DFT results

| Formula | Symmetry | Case | Theory | Cell volume per atom [A^3/atom] |
|---|---|---|---|---|
| Fe-Co-Pt compound Fe5CoPt6 | Immm | - | EAM (force field) | 12.8 |
| Sr3In2O4Te2 | R-3m | at 6 GPa | rVV10 | 19.1 |